Computed values

Task: estimate the PBE+D3(BJ) result for SnSSe in P2₁/m, #11.
Answer: cell volume per atom 24.0 Å^3/atom

Q: What does PBEsol give for an InBPAs(112̄0) slab in P3m1, #156 (3.7 Å film)?
A: The mean NN distance is 2.065 Å, the vertical distance between the film's topmost and bottommost nuclei is 2.606 Å and the minimum interatomic distance is 1.893 Å.

Q: What does r2SCAN give for the (11-20) surface of Ge3Si in R3m (6.0 Å film, hydrogen-capped)?
A: The surface energy γ relative to the bulk crystal and gas-phase H₂ is 0.281 J/m^2.

Task: estimate the PBE+D3(BJ) result for a gamma-CuCl(110) slab (13.4 Å film) (remark: doubtful: the cells may differ in a second way, such as a distortion that only some of them made, so their differences needn't come from the stated change).
Answer: theoretical energy band gap 1.04 eV
In experiments on bulk CuCl (F-43m), the band gap is 3.35 eV.